| Compound | Symmetry | Method | Formation energy [eV per atom] |
|---|---|---|---|
| orthorhombic Ge$_2$BiSb$_3$Se$_8$ | C222, orthorhombic | PBEsol | -0.18 |